When Mg₂As₂O₅ [P1̄] is calculated with DFT-r2SCAN, the nearest neighbours (As–O) is 1.74 Å and the nearest neighbours (Mg–O) is 1.97 Å.

We ran DFT-r2SCAN on Na2ThNpN4 [P2/m] and found that its mean Bader basin volume (Na) is 9.3 Å³, its mean Bader basin volume (Th) is 19.7 Å³, its mean Bader basin volume (Np) is 15.9 Å³ and its mean Bader basin volume (N) is 17.7 Å³.

When Y₄CSe₃ [Cmmm] is calculated with DFT-r2SCAN, the unscreened plasma energy of free electrons is 3.23 eV, the least unscreened plasma energy over polarisations is 2.98 eV, the lowest plasmon is 16.76 eV, the sunlight absorbed by an opaque piece is 63 %, the daylight through a 10 nm film is 60 % and the width of hyperbolic range is 0.00 eV.

When Pd8AuSb2 [Cm] is calculated with DFT-r2SCAN, the plasma frequency is 3.84 eV, the rms Fermi velocity is 4.54 ×10⁵ m/s, the resistivity times mean free path is 16.4 ×10⁻¹⁶ Ω m², the lowest plasma frequency is 3.20 eV, the highest plasma frequency is 4.51 eV and the resistivity times mean free path along best axis is 12.5 ×10⁻¹⁶ Ω m².

We ran DFT-r2SCAN on HfTi₂NiPd₃As₄ [Pm] and found that its elastic constant (C44) is 61.2 GPa, its elastic constant (C55) is 58.3 GPa, its elastic constant (C66) is 73.3 GPa, its elastic constant (C15) is 1.7 GPa, its elastic constant (C25) is -1.4 GPa and its elastic constant (C35) is 5.7 GPa.

We ran r2SCAN+rVV10 on CoAl₂Se₄ [R3̄m] and found that its electron mass (in the ab plane) is 4.5 m_e.

We ran DFT-r2SCAN on Pt₃BBi [C2/m] and found that its interband ε2 (3 eV) is 14 and its interband ε2 (5 eV) is 9.2.

We ran DFT-r2SCAN on Sr₇Ag₂Au₂ [Imm2] and found that its mean Bader basin volume (Sr) is 26.0 Å³, its mean Bader basin volume (Ag) is 53.7 Å³ and its mean Bader basin volume (Au) is 54.3 Å³.

When C₆H₁₂CaO₁₂S₂ [P1̄] is calculated with r2SCAN+rVV10 shifted to the HSE06 gap, the refractive index at long wavelengths is 1.63, the electronic permittivity is 2.66, the refractive index at 589 nm is 1.66, the birefringence at long wavelengths is 0.215, the birefringence at 589 nm is 0.246 and the Abbe number is 31.

When Ta5Sb4 [I4/m] is calculated with DFT-r2SCAN, the nearest neighbours (Ta–Sb) is 2.79 Å and the nearest neighbours (Ta–Ta) is 2.94 Å.

When Ba₂NdBiO₆ [C2/m] is calculated with DFT-r2SCAN, the quadrupole coupling size (Bi) is 14.2 MHz and the highest NQR line (Bi) is 2.29 MHz.

We ran r2SCAN+U on Ca2NbWO6 [P21/c] and found that its magnetic moment is 0.00 μB/atom.

We ran DFT-r2SCAN on Ba₃Al₂N₄ [Pnna] and found that its elastic constant (C11) is 142 GPa, its elastic constant (C12) is 46.8 GPa, its elastic constant (C13) is 72.1 GPa, its elastic constant (C22) is 196 GPa, its elastic constant (C23) is 24.2 GPa and its elastic constant (C33) is 132 GPa.

When Ca₄Pd₂Au₅ [P2/m] is calculated with DFT-r2SCAN, the plasma frequency is 4.68 eV, the rms Fermi velocity is 7.89 ×10⁵ m/s, the resistivity times mean free path is 18.5 ×10⁻¹⁶ Ω m², the lowest plasma frequency is 4.19 eV, the highest plasma frequency is 5.15 eV and the resistivity times mean free path along best axis is 14.6 ×10⁻¹⁶ Ω m².

We ran r2SCAN+rVV10 on C₂₀H₁₄Cl₂N₂ [P1̄] and found that its electron density of states mass is 7.9 m_e, its effective density of conduction states at 300 K is 5.5e+20 per cm³, its distance to the next conduction band is 0.01 eV, its hole mass is 10 m_e, its hole density of states mass is 7.6 m_e and its effective density of valence states at 300 K is 5.2e+20 per cm³.

We ran DFT-r2SCAN on CuMgO2 [Cmme] and found that its distance to the next valence band of its spin is 0.60 eV.

When Zn₅Al [Amm2] is calculated with DFT-r2SCAN, the elastic constant (C11) is 63.1 GPa, the elastic constant (C12) is 64.3 GPa, the elastic constant (C13) is 59.3 GPa, the elastic constant (C22) is 151 GPa, the elastic constant (C23) is 73.2 GPa and the elastic constant (C33) is 169 GPa.

When BaScSn [P4/nmm] is calculated with DFT-r2SCAN, the formation energy is -0.70 eV/atom.

When ScHf₃Ni₁₂ [P4/mmm] is calculated with DFT-r2SCAN, the states at Fermi level with spin-orbit coupling is 0.25 per eV per atom and the cohesive energy with spin-orbit coupling is 5.27 eV/atom.

When Ba₄In₆O₁₃ [Iba2] is calculated with DFT-r2SCAN, the distance to the next valence band is 0.51 eV.

We ran r2SCAN+rVV10 on C₁₀H₈ClN₃O₂ [P1̄] and found that its electron density of states mass is 10 m_e, its effective density of conduction states at 300 K is 8.4e+20 per cm³, its distance to the next conduction band is 0.22 eV, its hole mass is 5.9 m_e, its hole density of states mass is 8.1 m_e and its effective density of valence states at 300 K is 5.8e+20 per cm³.

When CaLaRh₂Al₄ [Amm2] is calculated with DFT-r2SCAN, the electrons per atom (filled shells, Al 3p) is 2.2 and the band centre from the Fermi level (filled shells, Al 3p) is -2.76 eV.

When Ra2OsO6 [Fm-3m] is calculated with DFT-r2SCAN, the electron density of states mass is 2.1 m_e, the effective density of conduction states at 300 K is 7.6e+19 per cm³, the distance to the next conduction band is 0.66 eV, the hole mass is 4.5 m_e, the hole density of states mass is 17 m_e and the effective density of valence states at 300 K is 1.8e+21 per cm³.

When C18H18Cl2F4N2Pd [P-1] is calculated with DFT-HSE06, the calculated least direct gap is 3.91 eV and the calculated band gap with spin-orbit coupling is 3.83 eV.